First-principles data

formula & symmetry & system & theory & E$_f$ [eV per atom] & experiment \\
\hline
VSi$_6$C$_6$HS$_2$ & P3m1, No. 156 & - & r2SCAN meta-GGA & -0.4 & - \\
HgNiSe$_2$ & C2/m, No. 12 & - & r2SCAN+rVV10 & -0.3 & - \\
AuAl$_5$Si$_4$ & Amm2, No. 38 & - & r2SCAN meta-GGA & -0.1 & - \\
FeTa$_3$N$_6$ & Pcca, No. 54 & - & r2SCAN meta-GGA & -0.9 & - \\
GaTiSbO$_6$ & P2$_1$2$_1$2, No. 18 & - & r2SCAN+rVV10 & -2.4 & - \\
Sc$_2$Si$_5$Sb$_3$ & R3m, No. 160 & no spin & r2SCAN+rVV10 & -0.4 & - \\
CaNiAu5As3 & Pm & - & r2SCAN meta-GGA & -0.3 & - \\
Cs$_2$NiFeO$_4$ & P2$_1$/c, No. 14 & - & r2SCAN+U & -1.5 & - \\
pentavanadium trisilicide & Pnma, No. 62 & - & r2SCAN meta-GGA & -0.5 & V5Si3 (I4/mcm): formation enthalpy -395 kJ/mol \\
thorianite (thorium oxide) & - & - & r2SCAN meta-GGA & -4.2 & formation enthalpy -293.2 kcal/mol (face-centered cubic, 298 K) \\
Cs2Na2Tc2O3(PO4)2 & P63/m & - & HSE06 hybrid DFT & -2.0 & - \\
As$_9$F & P3, No. 143 & - & r2SCAN+rVV10 & -0.2 & - \\